| crystal | symmetry | case | functional | remark | result |
|---|---|---|---|---|---|
| ordered Hf₀.₅Zr₀.₅GeO₄ | Cm | external pressure of 15 GPa | r2SCANh+SOC | - | calculated energy band gap 5.77 eV |
| OsB | I4₁md | - | BEEF-vdW | - | basal-plane resistivity scaling figure of merit (ρ0λ) 9.649 10⁻¹⁶ Ω m²; ρ × λ parallel to the c axis 8.780 10⁻¹⁶ Ω m² |
| ordered Sr₁.₅Ca₂.₅RuN₄ | P1 | - | SevenNet-0 (machine-learned potential) | - | elastic Debye temperature θD 264.6 K |
| ZrRh₂Li | P4/mmm | applied [110]–[001] shear of +1.2% | MACE-MPA-0 (machine-learned potential) | - | min. optical phonon freq. at Γ (imag. as negative) 109.0 cm^-1 |
| FrRbCuAgTe₂ | C2/m | - | r2SCAN meta-GGA | - | mean atomic volume 34.9 Å3/atom |
| HfZr2O | Cmmm | on the lattice of HfTi2O | AM05 | - | electronic density of states near the Fermi level (within about 0.2 eV) 0.386 states/eV per atom; average Fermi velocity 5.389 10⁵ m/s |
| ordered In₀.₅Al₀.₅P₀.₅As₀.₅ | P3m1 | - | DFT (PBEsol) | without LO-TO splitting | top zone-centre optical mode 407 cm^-1 |
| ordered Sc₀.₂₅In₀.₂₅Al₀.₅N | R3̄m | (0001) plane strained biaxially by -1.2% | B3LYP | - | calculated energy band gap 3.11 eV |
| Rb₂K₂BeAsP | R3m | -2% [112̄0] uniaxial strain | DFT (PBEsol) | doubtful | total (electronic + ionic) dielectric constant 8.4 |
| Sc2NiAl | P4/mmm | on the lattice of Sc2NiIn | DFT (PBEsol) | doubtful | average Fermi velocity 4.097 10⁵ m/s |
| ZrTa₃Si₂Ge₂Te₄ | Fmm2 | - | SOGGA11 | - | calculated energy band gap 0.00 eV |
| Na₂CsNbO₄ | I4̄2m | (001) plane strained biaxially by -3% | PET-OMAD-S (machine-learned potential) | - | mean atomic volume 17.4 Å3/atom |
| Ga3AlAs3Bi | R3m | - | DFT (PBEsol) | doubtful; metallic, and in good metals electrons carry most of the heat; the lattice part leaves out scattering by electrons, so may be too high | lattice thermal conductivity parallel to c (300 K) 3.899 W/m-K |
| AuAlS₂ | I4̄2d | - | DFT (PBEsol) | - | CBM effective mass 0.14 m₀ |
| Ca₂TlIO₆ | R3 | - | GW (G0W0@PBE) | - | calculated energy band gap 4.18 eV |
| LuScSe₂BrCl | Pmm2 | - | r2SCAN+D3(BJ) | - | formation enthalpy -2.19 eV atom⁻¹ |
| Ti₅VAl₂C₄ | P3̄m1 | - | r2SCAN meta-GGA | - | room-temperature resistivity 21.6 μΩ cm |
| Mg₂SiGe₂ | Cm | - | BEEF-vdW | - | mean atomic volume 21.7 Å3/atom |
| Sr₂CuO₃ | Immm | (001) biaxial strain, ε∥ = +2.4%, ε⊥ = 0 | SevenNet-0 (machine-learned potential) | without LO-TO splitting | top zone-centre optical mode 454 cm^-1 |
| Ir₃Zn | P4/mmm | - | v2-sregTM | - | calculated energy band gap 0.00 eV |
| Sr₂Mn₂OS₂F₂ | I4/mmm | - | vdW-DF2 | - | formation enthalpy -2.49 eV atom⁻¹ |
| CsMgAuSe₂ | P2/c | - | SevenNet-l3i5 (machine-learned potential) | - | arithmetic mean of the Voigt and Reuss shear moduli 5.33 GPa; Hill-averaged Young's modulus 14.45 GPa; Poisson's ratio (Voigt–Reuss–Hill average) 0.355; vL (polycrystal) 2.099 km s⁻¹; polycrystalline shear wave velocity 0.994 km s⁻¹; elastic Debye temperature θD 105.4 K |
| Ba₄TlIn₃Sb₄ | Cm | - | DFT (PBEsol) | doubtful | average high-frequency dielectric constant 15.43; long-wavelength index of refraction (isotropic average) 3.928 |
| pyrite-type GeN₂ | - | (001) plane strained biaxially by +1.5% | DFT (PBEsol) | - | min. optical phonon freq. at Γ (imag. as negative) 208.6 cm^-1; average high-frequency dielectric constant 7.724; long-wavelength index of refraction (isotropic average) 2.779 |